Calculated properties

## Cd5SnO6, sheet
DFT-r2SCAN results
remark: doubtful
conduction band minimum below the vacuum level: 3.27 eV